Al5 Ga3 N8 [Pm], Pm ordering, 58% unlike pairs; DFT-PBEsol; total energy minus that of the Pm configuration in which 50% of pairs are unlike: -1.988 meV atom⁻¹